Calculated properties

- a-InGaZnO4 (cooling rate 270 K/ps), O atom (bonded to 1 In, 1 Ga and 1 Zn at 1.85 to 2.07 Å), quenched sample no. 3, free of defects: r2SCAN with semicore states (remark: such values missed their lab check; a learned potential made the glass) ¹⁷O C_Q 4.76 MHz